DFT results

crystal  symmetry  theory  result
molybdenum chloride MoCl6  P-31m, no. 162  rVV10  frequency of the lowest Γ-point optical mode (negative values denote imaginary frequencies) 67.12 1/cm
intermetallic Sc3RuAg2  P4/mmm, no. 123  vdW-DF3-opt2  near-Fermi-level density of states (DOS, window half-width ≈ 0.2 eV) 0.693 states/eV per atom